{"compound": "clean (0001) surface of ruthenium", "system": "reaction Ru(EtCp)2 → C14H17Ru* + H* (by C-H scission; Ru(EtCp)2 = bis(ethylcyclopentadienyl)ruthenium) at a full inhibitor layer of trimethoxy(propyl)silane (bound by Si(nPr)(OMe)3 → SiC6H15O3* + ½ H2; 1.9 per nm²), 1.57 nm² cell", "method": "rev-vdW-DF2//r²SCAN+rVV10", "remark": "not checked against measurements", "E(adsorbed products) − E(separated reactants) [eV]": 0.21}
{"compound": "unimolecular decomposition TaCl3I⁻ → Cl⁻ + TaCl2I in vacuum", "method": "ωB97M-V//ωB97X-D3(BJ)", "remark": "not checked against measurements; a ground state's spin is unsure", "dissociation energy D_0 [eV]": 2.97}
{"compound": "amorphous La2Si2O7", "system": "reaction Si-O + H2O → Si-OH + H-O of one molecule with one Si-O bond, at one 1.61 Å bond picked for a low transition state, with the attacked Si bonded to 4 O, and the leaving O to 1 Si and 2 La at angles of 115° and 144° to the bond", "method": "r²SCAN on r²SCAN+rVV10 geometries", "remark": "not checked against measurements; a learned potential made the glass; other bonds change too; the search is unsure in glasses with a metal", "initial-state energy (molecule next to the bond) referenced to the free gas and the bare glass [eV]": -0.20}
{"compound": "tetragonal (P42/nmc) Hf0.5Zr0.5O2 with Fe on 18.8% of the cation sites and compensating vacancies on 4.69% of the O sites", "system": "stress-free, one quasi-random Hf13Zr13Fe6O61 cell", "method": "HSE06 on r²SCAN+rVV10 geometries", "remark": "not checked against measurements; the tetragonal cell is distorted, and is tetragonal only on average", "top of the occupied states relative to that of the polar Pca2_1 phase, anion-aligned [eV]": 0.05, "E_CBM − E_CBM(polar Pca21 phase), aligned at the anions [eV]": 0.26}